Computed values

Compound; Space group; Case; Functional; N(E) within ~0.4 eV of EF [states/eV per atom]
NiAl3; Pmmm; -; PBEsol; 0.379
V4GaS8; F-43m, #216; -; r²SCAN+rVV10; 0.629
Ca3BiO6; R-3; neutral Ca-on-Bi antisite (site 1 of 2), 40-atom cell; PBEsol; 1.046
Hf3Zr3CN5; Pmm2, #25; V(N) (q = 0) (site 4 of 5), 24-atom cell; optB88-vdW; 0.317